Within rev-vdW-DF2, atomic Ni adsorbed on Al/Ni-terminated NiAl(110) precovered with 7.5 Al(CH3) per nm² (lateral cell area: 0.94 nm²) is found to have a d(Ni_ads–Al_surf), shortest of 2.28 angstrom and a minimum Ni-Ni bond length between adsorbate and surface of 2.58 angstrom.